compound	symmetry	method	volume per atom [Å^3/atom]
Al₂NbC₂	R-3m, rhombohedral	PBEsol	11.8
La6SnPbO4	Cmmm	SevenNet-0 (machine-learned potential)	23.4
Ga₅As₄Sb	R3m, rhombohedral	SevenNet-0 (machine-learned potential)	24.9
Ag₄IClBr₂	I-4, tetragonal	r2SCAN	30.7